Calculated properties

At the r2SCAN+rVV10 level, TaMoSe4 (P-3m1, No. 164) (remark: doubtful: it includes the strain energy of another functional's geometry) shows an E_form of -0.81 eV atom⁻¹.

According to PBE+D3(BJ), TiSSe (P3m1) has an E_form of -1.27 eV atom⁻¹.

At the SevenNet-l3i5 (machine-learned potential) level, As2TaNb3Ge4Sb2 (I4mm, No. 107) shows an E_form of -0.35 eV atom⁻¹.

At the PBE level, FeB-type TiSi (Pnma) (remark: doubtful: it includes the strain energy of another functional's geometry) shows an E_form of -0.76 eV atom⁻¹. In experiments on it, the formation enthalpy is -159 kJ/mol, or -0.824 eV/atom.

According to PET-MAD-S 1.6 (machine-learned potential), GaP has an E_form of -0.52 eV atom⁻¹. In experiments on it, the formation enthalpy is -24.9 kcal/mol (sphalerite, 298 K, from cell with black phosphorus, emf).

According to PBE, Ta2O5 (Pmmn, No. 59) has an E_form of -2.85 eV atom⁻¹. As measured, Ta2O5 (phase not stated) has a formation enthalpy of -2091.6 kJ/mol (298 K).

At the MACE-MPA-0 (machine-learned potential) level, BaSb2O6 (P-31m, No. 162) shows an E_form of -2.09 eV atom⁻¹.

At the PBEsol level, HfTiV2O8 (C222, No. 21) shows an E_form of -2.81 eV atom⁻¹.

According to SevenNet-l3i5 (machine-learned potential), SrGa2TiO6 (R32) has an E_form of -2.17 eV atom⁻¹.

At the rev-vdW-DF2 level, Ni2OSI2 (Pmm2, No. 25) shows an E_form of -0.44 eV atom⁻¹.

According to MACE-MPA-0 (machine-learned potential), LiCdH2 (P4/mmm, No. 123) has an E_form of 0.07 eV atom⁻¹.

According to LDA, Ga5AlAs6 (R3) (remark: doubtful: it includes the strain energy of another functional's geometry) has an E_form of -0.32 eV atom⁻¹.

At the LDA level, MgZn2O3 (Imm2, No. 44) shows an E_form of -2.14 eV atom⁻¹.

At the PET-OMat-S (machine-learned potential) level, HgInGaTe4 (Aem2, No. 39) shows an E_form of -0.29 eV atom⁻¹.

At the LDA level, CrVO4 (Cmmm, No. 65) (Cmmm starting structure) (remark: doubtful: it includes the strain energy of another functional's geometry) shows an E_form of -2.48 eV atom⁻¹.

According to optB88-vdW, W2V2SeTe7 (Pm, No. 6) has an E_form of -0.18 eV atom⁻¹.